With DFT (r2SCAN), we obtain for fcc Ag Σ11 (113)[1-10] symmetric tilt grain boundary containing P solute (Ag substitutional site, 2.5 Å off the boundary plane, 1 solute/0.70 nm²) (remark: this method missed its lab check) a segregation energy from a substitutional site in bulk Ag (negative if bound) of 0.08 eV.